First-principles data

At the r²SCAN level, a substitutional Al impurity at the Ge site (site 4 of 5) in monoclinic SnGe5Te6 [Cm, No. 8] (1 in 15) shows a substitutional energy of -0.13 eV.
According to r²SCAN, a substitutional Ni impurity at the Ga site in hexagonal Ga2Mo2C [P63/mmc, No. 194] (1 in 16) has a substitutional energy of 1.59 eV.
At the PET-OMat-S (machine-learned potential) level, a substitutional Ge impurity at the In site (9-fold site) in trigonal In5PtY3 [P31m, No. 157] (1 in 15) shows a substitutional energy of -0.57 eV.
According to SCAN+rVV10, O substituting for F (site 4 of 6) in BaBi2F12 [P-1] (1 in 24) (remark: doubtful: it includes the strain energy of another functional's geometry) has a substitutional energy of 3.09 eV.
According to r²SCAN, a substitutional Ti impurity at the Sc site in cubic Ni2Sc [Fd-3m, No. 227] (1 in 8) has a substitutional energy of 0.57 eV.
At the HSE06 level, a substitutional Ge impurity at the Si site (6-fold site) in benitoite-type BaSi4O9 (1 in 8) (remark: doubtful: it includes the strain energy of another functional's geometry) shows a substitutional energy of 3.13 eV.
According to HSE06+D3(BJ), a substitutional O impurity at the S site (site 3 of 4) in orthorhombic MoWTa2S8 [Imm2, No. 44] (1 in 16) has a substitutional energy of -1.71 eV.
According to MACE-MPA-0 (machine-learned potential), a substitutional Ir impurity at the Fe site in ε-FeSi (1 in 16) has a substitutional energy of -0.04 eV.
According to GAM, a substitutional Ga impurity at the Sn site in monoclinic Sn2Pd4Ca3 [C2/m, No. 12] (1 in 8) (remark: doubtful: it includes the strain energy of another functional's geometry) has a substitutional energy of 0.08 eV.
At the LDA level, a substitutional Ga impurity at the Hg site in monoclinic Zn2HgMgSe4 [Cm, No. 8] (1 in 4) (remark: doubtful: it includes the strain energy of another functional's geometry) shows a substitutional energy of 0.01 eV.
According to r²SCAN, a substitutional Au impurity at the Ir site (site 2 of 4) in monoclinic InIr8La3 [Cm, No. 8] (1 in 24) has a substitutional energy of -0.26 eV.
According to r2SCAN+SOC, a substitutional Sn impurity at the Al site in tetragonal AlGa4Co [I4/mcm, No. 140] (1 in 4) (remark: doubtful: it includes the strain energy of another functional's geometry) has a substitutional energy of 0.98 eV.
At the PBEsol level, a substitutional Li impurity at the Cu site in orthorhombic Cu2SrO3 [Cmmm, No. 65] (1 in 12) shows a substitutional energy of -2.09 eV.
At the PET-MAD-S 1.6 (machine-learned potential) level, a substitutional Nb impurity at the Mo site in monoclinic ordered W0.75Mo0.25 [C2/m, No. 12] (1 in 8) shows a substitutional energy of -0.21 eV.
According to PBEsol, a substitutional S impurity at the Te site in rhombohedral CdPbSeTe [R3m, No. 160] (1 in 7) has a substitutional energy of -0.21 eV.
According to PET-OMat-S (machine-learned potential), a substitutional Sn impurity at the Co site (6-fold site) in cubic Co7Hf4Ge6 [Im-3m, No. 229] (1 in 14) has a substitutional energy of 3.25 eV.
According to PBEsol, a substitutional W impurity at the Hf site in trigonal ZrHfCTe [P-3m1, No. 164] (1 in 8) has a substitutional energy of 2.62 eV.
At the HSE06 level, a substitutional Zn impurity at the Ga site (site 1 of 3) in monoclinic AlGa3N3P [Pm, No. 6] (1 in 12) (remark: doubtful: it includes the strain energy of another functional's geometry) shows a substitutional energy of 0.88 eV.
At the MACE-MPA-0 (machine-learned potential) level, Te substituting for As (site 2 of 3) in Ga5Al2PAs6 [I-4m2] (1 in 12) shows a substitutional energy of 0.30 eV.
At the BEEF-vdW level, a substitutional Pd impurity at the Pt site (site 1 of 5) in tetragonal Sn3InPt12 [P4/mmm, No. 123] (1 in 24) (remark: doubtful: it includes the strain energy of another functional's geometry) shows a substitutional energy of -0.11 eV.
According to r²SCAN, a substitutional Ge impurity at the Ga site in rhombohedral Al2GaSc2N5 [R-3m, No. 166] (1 in 4) has a substitutional energy of 1.89 eV.
According to MACE-MPA-0 (machine-learned potential), a substitutional Ag impurity at the Pt site (site 2 of 4) in tetragonal PdPt9Ti2 [P4/mmm, No. 123] (1 in 18) has a substitutional energy of 1.24 eV.
According to mBEEF, a substitutional Sn impurity at the Y site in YAP (AlYO3) (1 in 8) (remark: doubtful: it includes the strain energy of another functional's geometry) has a substitutional energy of 7.65 eV.
At the PBEsol+D3(BJ) level, a substitutional Bi impurity at the P site in chalcopyrite SnCdP2 [I-42d, No. 122] (1 in 16) (remark: doubtful: it includes the strain energy of another functional's geometry) shows a substitutional energy of 0.87 eV.